Calculated properties

formula & space group & system & theory & remark & result \\
\hline
NbTi2Si2C5 & P3m1, no. 156 & Ga incorporated on the Si sublattice (site 1 of 2), sublattice concentration 1/8 & TASK & - & N(E) within ~0.4 eV of EF 0.265 states/eV per atom \\
CuSiO3 & Pmma & - & HSE06+D3(BJ) & not the ground state & theoretical highest occupied to lowest unoccupied eigenvalue gap 3.804 eV; maximum local spin moment 0.752 μB \\
Sn3Ge7Si6 & R3m, no. 160 & neutral interstitial Ge, 48-atom cell, chemical potentials of the pure elements & optB86b-vdW & doubtful: it includes the strain energy of another functional's geometry & formation enthalpy 2.13 eV \\
MnCoTe2 & P-4m2, no. 115 & - & rVV10 & doubtful & mean atomic volume 23.6 Å3/atom \\
L12 ZrPt3 & - & (111) face, slab thickness = 6.9 Å & TASK & - & work function 4.65 eV \\
B2 CoAl & Pm-3m & - & LAK & - & N(E) within ~0.4 eV of EF 0.425 states/eV per atom \\
Ag4SSe & P4mm, no. 99 & Hg incorporated on the Ag sublattice, sublattice concentration 1/16 & DFT (r2SCAN) & - & net spin magnetisation per cell 1 μB; maximum local spin moment 0.187 μB \\
In3Al2P3Sb2 & R3m, no. 160 & (11-20) face, slab thickness = 6.3 Å & DFT-PBEsol & - & surface energy σ 0.60 J/m2 \\
LiTlCl4 & C2/m, no. 12 & nanosheet, 3L & HISS & - & electron affinity 5.42 eV \\
Li3Tl2Br5 & C2/m, no. 12 & (010) face, slab thickness = 4.2 Å & hybrid DFT (HSE06) & - & theoretical band-gap energy 4.95 eV \\
SrTaF7 & P21/m & (010) surface, 3.6 Å film & DFT-PBEsol & - & ionisation energy 8.73 eV \\
In2GaAs3 & P21 & neutral As interstitial, 24-atom cell & r2SCAN+D4 & - & net spin magnetisation per cell 0.916 μB; maximum local spin moment 0.162 μB \\
FeNi6 & Immm, no. 71 & - & PBEsol+DMFT & - & theoretical band-gap energy 0.00 eV \\
TiMoS2Se2 & P3m1 & neutral Ti vacancy, 24-atom cell & DFT (LDA) & doubtful: the cell, or its vacuum, may be too small for this result & N(E) within ~0.4 eV of EF 0.098 states/eV per atom \\
Ag & Fm-3m & - & SOGGA & doubtful & N(E) within ~0.4 eV of EF 0.323 states/eV per atom \\
GaAlGe & F-43m & (110) surface, 4.4 Å film & hybrid DFT (HSE06) & - & theoretical band-gap energy 0.00 eV \\